Simulation summary

The (112) surface plane of orthorhombic TiW<sub>2</sub>Re [Immm, No. 71] was studied in DFT-r2SCAN (remark: on (112), with the saddle 1.95 eV below the gas), where its barrier to splitting gaseous CO in r2SCAN equals 0.00 eV.
The (010) surface plane of orthorhombic HfAs [Cmcm, No. 63] was studied in DFT-r2SCAN (remark: on (010)), where its barrier to splitting gaseous CO in r2SCAN equals 0.00 eV.